Relaxed structures from a DFT study of CO on S's site in free-standing monolayer 1T-SnS2

They can include metastable forms and reference structures, such as a clean host or a free molecule. Learned potentials proposed many of the starting structures, and made any amorphous part.

A slab (COS71Sn36, charge -2), relaxed in HSE06:
109
Lattice="21.9573 0 0 -10.9787 19.0156 0 0 0 19" pbc="T T F"
S 1.953 0.982 7.531
S 20.004 0.981 7.533
S 0 4.375 7.53
S 5.531 1.051 7.649
S 9.16 1.056 7.648
S 12.798 1.056 7.649
S -3.664 10.574 7.648
S 0 10.583 7.635
S 3.665 10.575 7.65
S -5.483 13.725 7.647
S -1.829 13.734 7.631
S 1.83 13.734 7.633
S 5.483 13.725 7.65
S -7.293 16.87 7.649
S -3.644 16.894 7.633
S 0.001 16.903 7.632
S 3.644 16.894 7.636
S 16.427 1.051 7.652
S 3.668 4.231 7.684
S 7.311 4.224 7.68
S 10.979 4.227 7.666
S 14.647 4.223 7.681
S 18.291 4.23 7.686
S -1.846 7.435 7.651
S 1.846 7.436 7.651
S 5.483 7.389 7.681
S 9.145 7.393 7.673
S 12.812 7.392 7.673
S 16.474 7.388 7.68
S 7.32 10.564 7.667
S 10.978 10.568 7.672
S 14.638 10.563 7.665
S 9.151 13.741 7.679
S 12.806 13.741 7.678
S 7.293 16.87 7.652
S 10.978 16.893 7.683
Sn 0 0.052 9.033
Sn -1.781 3.144 9.037
Sn 1.782 3.144 9.032
Sn 3.647 0.008 9.092
Sn 7.316 -0.001 9.097
Sn 10.979 0.002 9.092
Sn 14.642 -0.001 9.099
Sn 18.31 0.008 9.095
Sn 5.465 3.143 9.143
Sn 16.492 3.143 9.145
Sn 9.143 3.164 9.112
Sn 12.814 3.164 9.113
Sn -3.624 6.332 9.144
Sn 0 6.325 9.094
Sn 3.624 6.332 9.144
Sn 7.302 6.329 9.128
Sn 10.979 6.337 9.118
Sn 14.655 6.329 9.128
Sn -5.482 9.506 9.112
Sn -1.827 9.507 9.098
Sn 1.827 9.507 9.099
Sn 5.482 9.506 9.114
Sn 9.147 9.508 9.118
Sn 12.81 9.508 9.117
Sn -7.317 12.684 9.111
Sn -3.661 12.677 9.091
Sn 0 12.676 9.078
Sn 3.661 12.677 9.093
Sn 7.318 12.684 9.113
Sn 10.979 12.696 9.126
Sn -5.49 15.85 9.096
Sn -1.831 15.848 9.077
Sn 1.832 15.848 9.078
Sn 5.49 15.85 9.099
Sn -9.138 15.88 9.141
Sn 9.138 15.88 9.142
C 0.005 2.106 10.288
S 0 8.485 10.541
S -1.83 11.635 10.538
S 1.829 11.635 10.539
S -3.648 14.784 10.537
S 0 14.79 10.527
S 3.648 14.784 10.54
S -5.462 17.943 10.538
S 5.462 17.943 10.542
S -1.819 17.953 10.538
S 1.818 17.953 10.539
S 3.742 2.053 10.585
S 7.351 2.112 10.565
S 10.978 2.11 10.556
S 14.606 2.112 10.567
S 18.214 2.052 10.588
S 5.494 5.285 10.58
S 9.155 5.284 10.567
S 12.803 5.285 10.567
S 16.463 5.286 10.581
S -1.819 5.386 10.588
S 1.819 5.384 10.586
S -3.675 8.48 10.566
S 3.675 8.479 10.567
S 7.324 8.455 10.567
S 10.979 8.452 10.567
S 14.633 8.456 10.566
S -5.487 11.623 10.554
S 5.487 11.623 10.556
S 9.149 11.615 10.566
S 12.809 11.615 10.565
S -7.303 14.763 10.564
S 7.304 14.763 10.566
S 10.979 14.784 10.578
S -9.059 17.918 10.583
S 9.06 17.918 10.585
O 0.007 2.11 11.47

A slab (COS71Sn36, charge +2), relaxed in HSE06:
109
Lattice="21.9573 0 0 -10.9787 19.0156 0 0 0 19" pbc="T T F"
S 3.774 4.292 6.983
S 18.175 4.292 6.975
S 10.975 16.763 6.974
S 1.77 1.088 7.134
S 5.478 1.058 7.135
S 16.47 1.058 7.126
S 20.179 1.087 7.127
S -0.003 4.158 7.134
S 7.349 4.23 7.124
S 10.973 4.225 7.147
S 14.598 4.23 7.117
S -1.833 7.385 7.132
S 1.825 7.384 7.135
S 5.508 7.418 7.124
S 9.153 7.397 7.139
S 12.794 7.398 7.137
S 16.441 7.419 7.119
S 7.316 10.56 7.147
S 10.974 10.55 7.137
S 14.633 10.561 7.146
S 9.133 13.697 7.117
S 12.816 13.698 7.119
S -7.329 16.905 7.132
S 7.321 16.904 7.125
S 9.143 1.054 7.163
S 12.803 1.054 7.159
S -3.663 10.562 7.161
S -0.004 10.557 7.166
S 3.655 10.561 7.162
S -5.493 13.731 7.161
S -1.833 13.731 7.173
S 1.824 13.731 7.172
S 5.484 13.73 7.158
S -3.668 16.903 7.166
S -0.005 16.899 7.172
S 3.658 16.902 7.16
Sn 2.034 3.287 8.332
Sn 19.915 3.287 8.324
Sn 10.974 18.773 8.323
Sn 16.394 3.174 8.546
Sn 18.252 6.393 8.549
Sn 9.116 15.78 8.545
Sn 12.833 15.779 8.549
Sn 5.555 3.174 8.555
Sn 9.163 3.169 8.605
Sn 12.786 3.169 8.601
Sn 7.337 6.349 8.583
Sn 10.974 6.34 8.6
Sn 14.611 6.349 8.578
Sn -0.005 6.367 8.582
Sn 3.697 6.393 8.555
Sn -1.836 9.523 8.609
Sn 1.827 9.523 8.611
Sn 5.496 9.521 8.604
Sn 9.148 9.503 8.6
Sn 12.801 9.503 8.599
Sn 16.452 9.52 8.602
Sn 10.974 12.649 8.578
Sn -3.659 12.677 8.619
Sn -0.004 12.681 8.627
Sn 3.651 12.677 8.618
Sn 7.307 12.658 8.6
Sn 14.641 12.657 8.602
Sn -5.479 15.834 8.609
Sn -1.829 15.841 8.627
Sn 1.82 15.841 8.624
Sn 5.471 15.834 8.604
Sn -7.297 18.997 8.582
Sn -3.648 19.005 8.611
Sn -0.004 19.008 8.618
Sn 3.64 19.006 8.604
Sn 7.288 18.998 8.573
S 18.371 2.148 9.948
S 9.216 18.005 9.947
S 3.577 2.148 9.956
S 14.654 2.112 10.044
S -1.831 5.193 9.952
S 1.819 5.193 9.956
S 5.463 5.267 10.002
S 12.813 5.279 10.047
S 16.485 5.266 9.996
S -3.658 8.431 10.048
S 7.311 8.443 10.05
S 14.638 8.442 10.047
S 9.148 11.626 10.046
S 12.8 11.625 10.047
S -7.336 14.802 10.047
S 7.327 14.803 10.043
S 10.973 14.813 9.995
S -9.227 18.003 9.951
S 5.508 17.97 10.048
S 7.297 2.112 10.051
S 10.976 2.11 10.066
S 9.138 5.279 10.05
S -0.005 8.423 10.056
S 3.648 8.432 10.051
S 10.975 8.449 10.052
S -5.494 11.618 10.066
S -1.834 11.611 10.074
S 1.825 11.612 10.074
S 5.486 11.619 10.065
S -3.67 14.791 10.074
S -0.004 14.788 10.081
S 3.662 14.792 10.07
S -5.516 17.969 10.056
S -1.839 17.959 10.074
S 1.833 17.96 10.07
C -0.014 2.103 10.909
O -0.031 2.093 12.026

A slab (COS71Sn36, charge +2), relaxed in HSE06:
109
Lattice="21.9573 0 0 -10.9787 19.0156 0 0 0 19" pbc="T T F"
S 3.795 4.304 7.491
S 18.158 4.301 7.486
S 1.852 1.099 7.614
S 5.504 1.058 7.629
S 9.148 1.065 7.632
S 12.78 1.065 7.626
S 16.417 1.062 7.617
S 7.35 4.247 7.624
S 10.96 4.251 7.635
S 14.574 4.255 7.601
S -1.825 7.363 7.643
S 5.515 7.438 7.648
S 12.783 7.43 7.648
S 16.437 7.429 7.622
S -3.645 16.889 7.638
S 0.007 16.89 7.642
S 20.084 1.051 7.738
S -0.001 4.111 7.684
S 1.83 7.372 7.655
S 9.15 7.431 7.662
S -3.653 10.545 7.658
S 0.009 10.539 7.669
S 3.668 10.565 7.691
S 7.328 10.598 7.704
S 10.971 10.6 7.698
S 14.626 10.579 7.668
S -5.481 13.714 7.661
S -1.816 13.71 7.655
S 1.843 13.718 7.678
S 12.803 13.747 7.711
S 5.506 13.75 7.727
S 9.149 13.763 7.747
S 10.925 16.85 7.72
S -7.3 16.881 7.653
S 3.667 16.886 7.671
S 7.352 16.922 7.786
Sn 2.072 3.306 8.852
Sn 19.862 3.263 8.859
Sn -10.785 18.919 8.924
Sn 16.344 3.194 9.041
Sn 14.566 0 9.085
Sn 18.154 0.039 9.128
Sn 5.572 3.177 9.062
Sn 9.162 3.181 9.094
Sn 12.762 3.186 9.083
Sn -0.006 6.34 9.103
Sn 3.705 6.403 9.079
Sn 7.341 6.363 9.1
Sn 10.969 6.36 9.109
Sn 14.599 6.369 9.079
Sn 18.245 6.386 9.058
Sn -1.827 9.505 9.111
Sn 1.83 9.512 9.126
Sn 5.502 9.532 9.141
Sn 9.152 9.525 9.148
Sn 12.801 9.523 9.131
Sn 16.459 9.519 9.107
Sn -7.294 12.658 9.136
Sn -3.641 12.661 9.109
Sn 0.004 12.668 9.121
Sn -5.44 15.817 9.101
Sn -1.811 15.83 9.095
Sn 1.816 15.838 9.114
Sn -7.198 18.965 9.111
Sn -3.609 18.999 9.086
Sn -0.01 19.009 9.085
Sn 3.652 12.677 9.151
Sn 7.311 12.675 9.186
Sn 10.985 12.674 9.181
Sn -9.064 15.794 9.181
Sn 5.449 15.846 9.181
Sn 9.125 15.795 9.244
S 3.604 2.139 10.462
S 7.316 2.111 10.541
S 10.964 2.114 10.544
S 14.598 2.131 10.529
S 18.243 2.19 10.49
S -1.842 5.169 10.469
S 1.836 5.196 10.481
S 5.475 5.269 10.516
S 12.8 5.292 10.542
S 16.455 5.282 10.497
S -8.994 17.929 10.542
S -1.813 17.954 10.548
S 9.14 5.287 10.554
S -3.653 8.422 10.552
S -0.005 8.408 10.567
S 3.651 8.437 10.577
S 7.313 8.45 10.583
S 10.978 8.459 10.581
S 14.64 8.451 10.559
S -5.464 11.602 10.574
S -1.822 11.599 10.569
S 1.819 11.605 10.588
S 5.475 11.623 10.618
S 9.15 11.634 10.625
S 12.825 11.63 10.602
S -7.251 14.763 10.598
S -3.632 14.778 10.559
S -0.001 14.783 10.567
S 3.631 14.794 10.607
S 11.006 14.828 10.639
S -5.414 17.955 10.561
S 1.802 17.965 10.554
S 5.405 18.006 10.589
S 7.291 14.809 10.666
C 21.009 0.182 10.778
S 8.798 17.897 10.97
O 21.126 1.102 11.514

A slab (COS71Sn36, charge +1, net moment 1 μB), relaxed in HSE06:
109
Lattice="21.9573 0 0 -10.9787 19.0156 0 0 0 19" pbc="T T F"
S 3.823 4.32 7.378
S 16.457 1.049 7.638
S 1.779 1.068 7.588
S 5.49 1.056 7.569
S 9.152 1.056 7.604
S 12.804 1.052 7.623
S -0.016 4.176 7.588
S 7.372 4.237 7.558
S 10.997 4.228 7.604
S 14.638 4.222 7.62
S 18.271 4.225 7.601
S -1.834 7.379 7.605
S 1.829 7.395 7.569
S 5.525 7.435 7.557
S 9.173 7.409 7.589
S 12.819 7.398 7.609
S 16.47 7.392 7.616
S -3.66 10.559 7.617
S -0.007 10.559 7.608
S 3.66 10.567 7.603
S 7.33 10.578 7.603
S 10.987 10.571 7.609
S 14.641 10.566 7.613
S -5.494 13.736 7.616
S -1.836 13.73 7.619
S 1.822 13.729 7.619
S 5.483 13.732 7.622
S 9.145 13.735 7.619
S 12.807 13.736 7.615
S -7.335 16.907 7.604
S -3.667 16.899 7.608
S -0.008 16.898 7.619
S 3.65 16.897 7.628
S 7.307 16.897 7.638
S 10.965 16.88 7.601
S 20.109 1.046 7.658
Sn 2.055 3.3 8.673
Sn 3.666 0 9.032
Sn 5.562 3.176 8.979
Sn 9.173 3.172 9.047
Sn 20.02 3.183 9.033
Sn 0.003 6.344 9.032
Sn 3.702 6.398 8.979
Sn 7.348 6.355 9.018
Sn 1.83 9.517 9.045
Sn 5.504 9.527 9.046
Sn 10.937 18.916 9.033
Sn -3.651 19.011 9.045
Sn 12.801 3.167 9.071
Sn 16.426 3.159 9.084
Sn 10.99 6.344 9.056
Sn 14.635 6.342 9.068
Sn 18.287 6.351 9.07
Sn -5.491 9.511 9.066
Sn -1.829 9.508 9.062
Sn 9.16 9.515 9.055
Sn 12.813 9.51 9.063
Sn -7.317 12.674 9.066
Sn -3.661 12.676 9.069
Sn -0.005 12.676 9.069
Sn 3.652 12.675 9.067
Sn 7.314 12.672 9.07
Sn 10.98 12.673 9.067
Sn -5.488 15.847 9.062
Sn -1.833 15.842 9.069
Sn 1.818 15.839 9.075
Sn 5.468 15.832 9.082
Sn 9.119 15.814 9.083
Sn 12.813 15.831 9.069
Sn -0.005 19.009 9.067
Sn 3.637 19.004 9.082
Sn 7.277 18.991 9.103
S 3.592 2.188 10.364
S 1.861 5.186 10.364
S 5.481 5.277 10.424
C -0.321 1.927 10.537
S 7.305 2.124 10.484
S 10.966 2.113 10.517
S 14.616 2.108 10.536
S 18.258 2.098 10.546
S -1.803 5.273 10.502
S 9.144 5.286 10.491
S 12.808 5.284 10.516
S 16.475 5.277 10.519
S -3.65 8.446 10.518
S 0.018 8.427 10.497
S 3.662 8.433 10.483
S 7.321 8.445 10.491
S 10.981 8.453 10.509
S 14.643 8.452 10.517
S -5.488 11.622 10.519
S -1.829 11.611 10.518
S 1.827 11.607 10.513
S 5.483 11.61 10.516
S 9.15 11.62 10.516
S 12.812 11.625 10.516
S -7.319 14.801 10.518
S -3.667 14.795 10.518
S -0.01 14.784 10.524
S 3.645 14.777 10.528
S 7.304 14.773 10.535
S 10.977 14.798 10.518
S 5.462 17.943 10.544
S 9.117 17.932 10.545
S -9.143 17.986 10.502
S -5.501 17.987 10.497
S -1.843 17.963 10.514
S 1.812 17.952 10.529
O -0.015 2.103 11.622

A slab (COS71Sn36, charge +1, net moment 1 μB), relaxed in HSE06:
109
Lattice="21.9573 0 0 -10.9787 19.0156 0 0 0 19" pbc="T T F"
S 18.13 4.328 7.491
S 16.419 1.068 7.606
S 14.557 4.259 7.632
S 1.963 1.038 7.655
S 9.147 1.063 7.709
S 12.777 1.066 7.659
S 20.118 1.062 7.697
S -0.017 4.207 7.716
S 10.932 4.245 7.706
S -1.827 7.39 7.704
S 12.765 7.423 7.704
S 16.428 7.438 7.668
S 0.017 10.547 7.726
S -3.656 10.552 7.71
S 14.62 10.575 7.72
S -5.476 13.709 7.717
S -1.812 13.713 7.703
S 1.847 13.717 7.718
S 10.936 16.825 7.736
S -7.276 16.869 7.725
S -3.633 16.892 7.704
S 0.01 16.893 7.686
S 3.668 16.885 7.684
S 5.526 1.062 7.752
S 3.639 4.21 7.843
S 7.288 4.23 7.774
S 1.843 7.374 7.768
S 5.471 7.384 7.793
S 9.116 7.406 7.755
S 3.666 10.555 7.758
S 7.31 10.568 7.766
S 10.958 10.582 7.751
S 5.506 13.74 7.753
S 9.147 13.742 7.771
S 12.807 13.736 7.756
S 7.358 16.912 7.772
Sn 19.902 3.311 8.801
Sn -10.745 18.937 8.879
Sn 16.367 3.199 9.041
Sn 14.585 0.004 9.092
Sn 18.192 0.052 9.087
Sn 12.765 3.183 9.123
Sn 14.597 6.365 9.12
Sn 18.25 6.396 9.102
Sn -1.809 15.83 9.145
Sn 1.825 15.84 9.144
Sn -0.005 19.01 9.136
Sn 9.144 3.171 9.186
Sn -0.007 6.333 9.186
Sn 7.309 6.341 9.235
Sn 10.954 6.35 9.178
Sn -1.829 9.508 9.163
Sn 1.825 9.502 9.204
Sn 5.484 9.511 9.225
Sn 9.138 9.511 9.213
Sn 12.793 9.516 9.182
Sn 16.456 9.518 9.158
Sn -7.295 12.656 9.187
Sn -3.64 12.662 9.16
Sn 0.007 12.667 9.166
Sn 3.655 12.674 9.194
Sn 7.309 12.669 9.217
Sn 10.982 12.67 9.219
Sn -9.055 15.794 9.227
Sn -5.438 15.815 9.162
Sn 9.139 15.801 9.245
Sn 5.463 15.853 9.183
Sn -7.206 18.971 9.208
Sn -3.616 18.998 9.177
Sn 1.899 3.191 9.329
Sn 5.518 3.155 9.263
Sn 3.659 6.353 9.272
S 18.293 2.196 10.447
S 14.629 2.128 10.54
S -1.888 5.178 10.509
S 16.449 5.276 10.523
S 10.994 2.108 10.601
S 12.805 5.285 10.589
S -3.672 8.43 10.604
S -0.035 8.438 10.634
S 14.632 8.446 10.605
S 10.977 8.457 10.642
S -5.469 11.598 10.626
S -1.826 11.609 10.618
S 1.82 11.622 10.641
S 12.816 11.622 10.648
S -3.624 14.766 10.612
S 0.011 14.786 10.606
S 3.649 14.808 10.628
S -9.022 17.895 10.599
S -5.406 17.911 10.639
S -1.792 17.941 10.609
S 1.83 17.967 10.58
S 5.44 18.02 10.573
C 21.055 0.18 10.743
S 3.762 2.02 10.725
S 7.366 2.089 10.66
S 5.49 5.278 10.705
S 9.156 5.281 10.651
S 1.792 5.366 10.729
S 3.65 8.478 10.686
S 7.316 8.464 10.676
S 5.482 11.641 10.666
S 9.145 11.637 10.667
S -7.257 14.741 10.653
S 7.3 14.821 10.673
S 10.997 14.815 10.666
S 8.82 17.905 10.934
O 21.186 1.073 11.509

A slab (COS71Sn36), relaxed in HSE06:
109
Lattice="21.9573 0 0 -10.9787 19.0156 0 0 0 19" pbc="T T F"
S 3.847 4.334 7.443
S 5.499 1.05 7.643
S 7.383 4.24 7.639
S 1.829 7.407 7.643
S 5.533 7.443 7.639
S 12.796 1.049 7.72
S 1.808 1.063 7.659
S 9.154 1.055 7.684
S -0.005 4.204 7.659
S 11.006 4.23 7.703
S 14.653 4.216 7.749
S -1.847 7.379 7.703
S 9.182 7.414 7.687
S 12.829 7.397 7.725
S 16.479 7.374 7.744
S -3.666 10.555 7.71
S -0.016 10.56 7.685
S 3.661 10.569 7.684
S 7.336 10.586 7.703
S 10.99 10.581 7.725
S 14.64 10.565 7.724
S -5.501 13.732 7.711
S -1.845 13.725 7.699
S 1.815 13.725 7.7
S 5.477 13.726 7.72
S 9.148 13.751 7.749
S 12.796 13.754 7.744
S -7.342 16.896 7.703
S -3.671 16.892 7.686
S -0.014 16.894 7.7
S 3.637 16.89 7.725
S 16.432 1.042 7.762
S 20.039 1.005 7.777
S 18.31 4.191 7.791
S 7.289 16.879 7.762
S 10.955 16.931 7.791
Sn 2.055 3.299 8.704
Sn 3.644 0.011 9.112
Sn 5.557 3.173 9.051
Sn 9.17 3.171 9.132
Sn 0.002 6.319 9.111
Sn 3.697 6.395 9.051
Sn 7.348 6.355 9.103
Sn 1.827 9.509 9.117
Sn 5.502 9.525 9.132
Sn -0.011 12.669 9.145
Sn -1.842 15.841 9.145
Sn -3.66 19.012 9.117
Sn 16.439 3.141 9.233
Sn 12.803 3.162 9.177
Sn -3.648 6.324 9.214
Sn 10.995 6.344 9.159
Sn 14.647 6.333 9.194
Sn -5.486 9.503 9.173
Sn -1.828 9.494 9.15
Sn 9.161 9.519 9.159
Sn 12.815 9.512 9.176
Sn -7.322 12.682 9.173
Sn -3.667 12.673 9.156
Sn 3.647 12.671 9.152
Sn 7.31 12.676 9.177
Sn 10.978 12.687 9.194
Sn 1.811 15.835 9.157
Sn 5.462 15.829 9.188
Sn 9.109 15.835 9.233
Sn -9.156 15.863 9.214
Sn -5.5 15.854 9.15
Sn -0.012 19.008 9.152
Sn 3.631 19 9.188
Sn 7.273 18.989 9.232
Sn 20.065 3.119 9.26
Sn 10.904 18.986 9.26
S 3.605 2.209 10.428
S 1.885 5.186 10.428
C -0.323 1.926 10.523
S 5.49 5.282 10.498
S 7.306 2.128 10.56
S 10.951 2.11 10.608
S -1.785 5.337 10.645
S 9.143 5.287 10.58
S 12.799 5.282 10.626
S 0.03 8.429 10.572
S 3.666 8.432 10.56
S 7.32 8.444 10.58
S -3.651 8.46 10.624
S 10.979 8.452 10.614
S 14.642 8.456 10.63
S -5.486 11.623 10.616
S -1.829 11.61 10.6
S 1.822 11.602 10.59
S 5.473 11.598 10.608
S 9.144 11.612 10.626
S 12.814 11.622 10.63
S -7.307 14.794 10.624
S -3.668 14.796 10.6
S -0.019 14.779 10.6
S 3.627 14.764 10.619
S 1.791 17.943 10.619
S -9.079 17.971 10.645
S -5.494 17.996 10.572
S -1.85 17.962 10.59
S 14.579 2.101 10.654
S 18.178 2.06 10.717
S 16.464 5.279 10.658
S 7.279 14.745 10.654
S 10.974 14.788 10.658
S 5.429 17.925 10.654
S 9.043 17.881 10.717
O 0.135 2.19 11.557

A slab (COS71Sn36, charge -1, net moment 1 μB), relaxed in HSE06:
109
Lattice="21.9573 0 0 -10.9787 19.0156 0 0 0 19" pbc="T T F"
S 20.055 0.981 7.515
S 0.03 4.324 7.516
S 1.898 1.019 7.602
S 16.433 1.05 7.606
S 5.512 1.051 7.649
S 9.152 1.056 7.637
S 12.795 1.056 7.624
S 10.97 4.229 7.641
S 14.625 4.229 7.627
S 18.242 4.258 7.562
S -1.841 7.427 7.606
S 1.845 7.419 7.628
S 12.8 7.4 7.642
S 16.459 7.405 7.628
S -3.666 10.575 7.626
S 0.002 10.577 7.618
S 3.664 10.57 7.636
S 14.631 10.571 7.643
S -5.487 13.731 7.639
S -1.83 13.734 7.624
S 1.83 13.733 7.623
S 5.486 13.727 7.636
S -3.651 16.897 7.632
S -0.001 16.902 7.623
S 3.649 16.894 7.618
S 7.305 16.877 7.629
S 3.663 4.225 7.668
S 7.309 4.224 7.662
S 5.484 7.391 7.66
S 9.141 7.396 7.653
S 7.318 10.566 7.65
S 10.974 10.572 7.655
S 9.151 13.742 7.661
S 12.805 13.745 7.665
S -7.303 16.886 7.651
S 10.982 16.903 7.672
Sn 20.094 3.187 8.871
Sn -0.009 0.016 9.06
Sn 3.655 0.003 9.107
Sn 10.976 0 9.078
Sn 14.634 -0.002 9.066
Sn 18.298 0.004 9.053
Sn 5.483 3.149 9.127
Sn 1.815 3.169 9.057
Sn 9.146 3.166 9.096
Sn 12.805 3.168 9.082
Sn 16.463 3.154 9.069
Sn -3.649 6.35 9.07
Sn -0.004 6.335 9.052
Sn 3.639 6.337 9.119
Sn 7.307 6.334 9.11
Sn 10.974 6.34 9.095
Sn 14.64 6.338 9.081
Sn -5.49 9.512 9.083
Sn -1.83 9.511 9.067
Sn 1.826 9.508 9.079
Sn 5.484 9.508 9.097
Sn 9.145 9.511 9.102
Sn 12.805 9.512 9.096
Sn -7.317 12.682 9.098
Sn -3.661 12.679 9.079
Sn -0.001 12.677 9.069
Sn 3.659 12.677 9.082
Sn 7.316 12.683 9.098
Sn 10.977 12.691 9.112
Sn -5.487 15.849 9.093
Sn -1.83 15.846 9.074
Sn 1.829 15.847 9.069
Sn 5.487 15.85 9.08
Sn -9.134 15.864 9.13
Sn 9.14 15.867 9.122
Sn -3.66 19.013 9.091
C 0.206 1.998 10.33
S 10.985 2.112 10.536
S 14.627 2.116 10.524
S 18.274 2.105 10.486
S -1.834 5.305 10.486
S 9.153 5.284 10.548
S 12.808 5.284 10.534
S 16.47 5.28 10.512
S 14.636 8.45 10.535
S -3.668 8.458 10.525
S -0.011 8.463 10.513
S 3.662 8.47 10.547
S 10.978 8.452 10.547
S -5.485 11.615 10.538
S -1.831 11.624 10.522
S 1.826 11.626 10.527
S 5.484 11.624 10.542
S -3.649 14.783 10.532
S 0.001 14.789 10.521
S 3.652 14.79 10.527
S 7.304 14.779 10.548
S -5.465 17.946 10.543
S -1.819 17.954 10.531
S 1.826 17.958 10.521
S 5.472 17.963 10.513
S 3.728 2.08 10.574
S 7.35 2.111 10.555
S 1.807 5.35 10.551
S 5.49 5.286 10.562
S 7.319 8.456 10.551
S 9.145 11.619 10.552
S 12.809 11.616 10.551
S -7.302 14.765 10.557
S 10.975 14.789 10.565
S -9.083 17.917 10.576
S 9.076 17.946 10.554
O 0.043 2.092 11.485

A slab (COS71Sn36, charge -1, net moment 1 μB), relaxed in HSE06:
109
Lattice="21.9573 0 0 -10.9787 19.0156 0 0 0 19" pbc="T T F"
S 1.901 0.982 7.519
S -0.028 4.323 7.516
S 5.522 1.049 7.607
S 20.061 1.017 7.603
S 9.16 1.056 7.624
S 12.805 1.056 7.635
S 16.446 1.051 7.648
S 7.331 4.228 7.627
S 10.987 4.229 7.641
S 3.713 4.256 7.563
S -1.846 7.419 7.627
S 1.84 7.426 7.603
S 5.498 7.403 7.625
S 9.157 7.399 7.641
S -3.665 10.57 7.635
S -0.004 10.577 7.614
S 3.666 10.574 7.62
S 7.327 10.57 7.639
S -5.488 13.727 7.637
S -1.832 13.733 7.621
S 1.829 13.734 7.618
S 5.488 13.731 7.632
S -7.306 16.877 7.631
S -3.651 16.894 7.618
S 0 16.902 7.62
S 3.65 16.898 7.627
S 7.304 16.886 7.648
S 14.649 4.224 7.662
S 18.296 4.223 7.669
S 12.817 7.396 7.654
S 16.473 7.39 7.661
S 10.984 10.571 7.654
S 14.639 10.565 7.652
S 9.154 13.744 7.662
S 12.807 13.741 7.663
S 10.976 16.902 7.671
Sn 1.861 3.187 8.874
Sn 0.007 0.013 9.061
Sn 3.658 0.004 9.056
Sn 7.322 -0.002 9.067
Sn 10.98 0 9.075
Sn 18.302 0.002 9.106
Sn 16.474 3.148 9.128
Sn -1.814 3.169 9.059
Sn 5.493 3.154 9.07
Sn 9.152 3.167 9.082
Sn 12.811 3.165 9.095
Sn -3.639 6.336 9.12
Sn 0.003 6.336 9.052
Sn 3.648 6.349 9.067
Sn 7.317 6.337 9.08
Sn 10.983 6.339 9.095
Sn 14.65 6.333 9.111
Sn -5.484 9.507 9.098
Sn -1.826 9.508 9.078
Sn 1.83 9.512 9.062
Sn 5.489 9.511 9.078
Sn 9.152 9.511 9.094
Sn 12.812 9.509 9.103
Sn -7.317 12.682 9.1
Sn -3.659 12.677 9.081
Sn 0 12.677 9.065
Sn 3.66 12.678 9.072
Sn 7.317 12.681 9.094
Sn 10.98 12.69 9.111
Sn -5.488 15.849 9.082
Sn -1.83 15.847 9.067
Sn 1.83 15.846 9.068
Sn 5.487 15.848 9.087
Sn -9.141 15.865 9.123
Sn 9.133 15.862 9.128
Sn 3.66 19.012 9.088
C -0.198 1.999 10.328
S 3.682 2.105 10.488
S 7.329 2.117 10.524
S 10.972 2.111 10.535
S 1.833 5.306 10.486
S 5.486 5.281 10.511
S 9.148 5.284 10.534
S 12.804 5.283 10.549
S -3.662 8.47 10.547
S 0.012 8.465 10.51
S 3.667 8.459 10.52
S 7.32 8.45 10.532
S 10.978 8.451 10.547
S -5.484 11.623 10.543
S -1.825 11.627 10.524
S 1.831 11.624 10.517
S 5.484 11.615 10.532
S 9.147 11.616 10.548
S -7.304 14.778 10.55
S -3.651 14.79 10.527
S -0.001 14.789 10.517
S 3.649 14.782 10.526
S 5.463 17.944 10.539
S -5.472 17.963 10.515
S -1.826 17.958 10.52
S 1.818 17.953 10.527
S 14.607 2.11 10.553
S 18.227 2.077 10.575
S 16.468 5.285 10.563
S -1.806 5.353 10.553
S 14.638 8.455 10.552
S 12.811 11.618 10.553
S 7.3 14.763 10.553
S 10.98 14.788 10.564
S -9.077 17.944 10.556
S 9.082 17.915 10.576
O -0.036 2.093 11.484
